Calculated properties

C on O's site next to Si on Ga's site in beta-Ga2O3 (C2/m) (charge 0, spin 1/2, on the Ga site with 4 O at a mean 1.84 Å and the O site with 3 Ga at a mean 1.87 Å, about C1 symmetry, nucleus: Ga with 3 O at 1.86 to 1.91 Å and 1 C at 1.89 Å, 1.89 Å from the atom with the most spin) was studied in hybrid DFT (HSE06) (remark: the isotropic part lacks core polarization), where its principal value of A(⁶⁹Ga) closest to zero equals -167 MHz, its intermediate-magnitude principal value of the ⁶⁹Ga hyperfine tensor equals -182 MHz and its principal value of A(⁶⁹Ga) with the greatest magnitude equals -185 MHz.

The oxygen–lithium complex (O(N)–Li(Ga)) in gallium nitride (GaN) (charge 0, spin 1/2, about Cs symmetry, nucleus: Ga with 4 N at 1.92 to 1.96 Å, 1.94 Å from the atom with the most spin, mean of 2 alike) was studied in hybrid DFT (HSE06) (remark: the isotropic part lacks core polarization), where its principal value of A(⁶⁹Ga) closest to zero equals -92.4 MHz, its intermediate-magnitude principal value of the ⁶⁹Ga hyperfine tensor equals -93.6 MHz and its principal value of A(⁶⁹Ga) with the greatest magnitude equals -94.0 MHz.